Relaxed structures from a DFT study of the aqueous cleavage of the Ta-O bond of TaO(OH)2-OTaO(OH)2 (a cluster model of Ta2O5) by Cl⁻; 3 further explicit waters

They can include metastable forms and fragments. Learned potentials proposed many of the starting structures.

The products' complex (1 Cl, 10 H, 10 O and 2 Ta atoms, charge -1, singlet), relaxed in B3LYP-D4 in a continuum of water:
23
pbc="F F F"
O 0.109 -3.327 1.114
Ta -0.602 -1.982 -0.136
O -0.326 -0.617 1.659
O 1.069 -1.239 -0.682
O -1.455 -0.365 -1.02
Ta 1.049 2.507 -0.221
O 0.388 1.881 1.313
O 2.355 1.114 -0.838
O 0.474 4.378 -0.419
Cl 3.199 3.586 0.622
O -0.747 -3.222 -1.619
O -0.195 1.876 -1.533
O -2.392 -2.268 0.657
H -0.054 0.343 1.516
H -3.127 -1.639 0.67
H 3.266 1.125 -0.509
H 1.028 5.15 -0.238
H -2.395 -0.18 -0.886
H 1.578 -0.39 -0.749
H -0.702 1.02 -1.368
H -1.08 -0.604 2.268
H 0.036 -3.285 2.078
H -1.473 -3.863 -1.676
